alpha-molybdenum monoboride (100), 7.8 Å thick film
functional: r2SCAN+SOC
density of states within about 0.2 eV of the Fermi level: 0.643 states/eV per atom

ZrTaCo2Ni2 (Imm2)
functional: EAM (force field)
transverse speed of sound in a polycrystal: 2.518 km/s
elastic Debye temperature: 354.9 K

Ba3In2WO9 (P-3m1), neutral In-on-Ba antisite (site 2 of 2), 45-atom cell
functional: LDA
net spin moment of the cell: 0.998 μB
largest spin moment on one atom: 0.363 μB

SrBi2O4 (C2/m), Rh_Bi center (site 2 of 2), 1 out of 8
functional: r2SCAN+D3(BJ)-ATM
computed widest gap near the Fermi level: 0.927 eV
computed gap between filled and empty levels: 0.927 eV